Calculated properties

At the rev-vdW-DF2 with HSE06 band edges level, a ruthenium interstitial defect (Ru_i) in cubic La2O3 (with the pure elements as reservoirs) (remark: a lower state may be missing; not checked against measurements) shows a formation energy with Fermi level in mid gap of 2.78 eV and a most stable charge with Fermi level in mid gap of 2 e.
At the HISS level, N on O's site near the interface of amorphous HfO2 on amorphous InGaZn4O7 (0.7 Å into the amorphous HfO2 from interface 2, at a site bonded to 3 Hf, Fermi level at the VBM of amorphous InGaZn4O7, against N2 molecules and O2 molecules) (remark: one site in one model; the defect moves or rebonds away from this site; not converged with the cell's size; its depth differs with its charge; not checked against measurements) shows a formation energy (charge +4) of -5.86 eV.
At the rev-vdW-DF2//r2SCAN+rVV10 level, the reaction O-Y(C5H5)2* + H2O → O-Y(C5H5)(OH)* + CpH (co-reactant's ligand exchange; following O-H* + YCp3 → O-Y(C5H5)2* + CpH; the grafted Y is bonded to one O and one OH of the surface) on bixbyite Y2O3(111) ALD starting surface with 3.1 bridging hydroxyls (OH) per nm² (1.94 nm² cell) (remark: not checked against measurements) shows an adsorption energy before reaction (negative if bound) of -1.02 eV, a reaction energy (from the separated reactants to the separated products) of 0.01 eV, a reaction energy (from the separated reactants to the separated products, at the best site found) of -0.31 eV, a reaction energy (from the separated reactants to the adsorbed products, before desorption) of -0.41 eV and a desorption energy of the gaseous product of 0.41 eV.
At the DFT-r2SCAN level, a Zn atom (bonded to 5 O; 3.15 Å from the defect) at interstitial H (charge +1; as a hydroxyl; nearest metals Ga at 2.5 Å, In at 2.7 Å, Ga at 2.9 Å, In at 3.1 Å and Zn at 3.1 Å) in amorphous InGaZnO4 cooled from the melt at 3 K/ps (remark: such values missed their lab check; a learned potential made the glass) shows a quadrupole coupling C_Q of ⁶⁷Zn of -13.9 MHz and a field-gradient asymmetry η of 0.86.
According to rev-vdW-DF2, AlBr2 adsorbed on Al-terminated D023-ZrAl3(110) has a shortest bond from adsorbate Al to surface Zr of 2.70 Å, a shortest bond from adsorbate Al to surface Al of 2.93 Å, a shortest bond from adsorbate Br to surface Al of 2.80 Å and a longest Al-Br bond length within the adsorbate of 2.41 Å.
At the r2SCAN+rVV10 level, polar orthorhombic (Pca21) HfO2 with In on 6.25% of the cation sites and compensating vacancies on 1.56% of the O sites ((001) film at -2% biaxial strain, one quasi-random Hf30In2O63 cell, lowest unconstrained path found for polarization reversal in 32 formula units) (remark: not checked against measurements) shows a switching barrier of 37.0 meV per formula unit.
According to HSE06 band edges on the r2SCAN+rVV10 line-up, a shorted capacitor of wurtzite Al0.67Sc0.33N (0001) between Ti-ended TiN(111) electrodes (8 cation planes thick, ordered alloy with zigzag chains of the rarer cation, rock-salt TiN strained to fit the film, single domain, with Si in place of all the outermost cations at its top interface, polarized toward the top interface) (remark: this method missed its lab check; the electrode is strained by up to 5.6%) has an electron barrier (interface that the polarization points away from) of 0.99 eV, an electron barrier (interface that the polarization points toward) of 2.24 eV, a hole barrier (interface that the polarization points away from) of 3.23 eV and a hole barrier (interface that the polarization points toward) of 1.98 eV.
According to optB88-vdW on rev-vdW-DF2 geometries, an ordered monolayer of the amine C10H6F17N (R-NH2 → RNH2*, R = 1H,1H,2H,2H-perfluorodecyl) on bare Ti(0001) (3.37 molecules per nm², 1 per cell) (remark: not checked against measurements; r2SCAN+rVV10's magnetism here may be an artefact; without spin, though the layer may be magnetic) has a reaction energy per molecule (from the uncoated surface and the gas, negative if favourable) of -2.29 eV.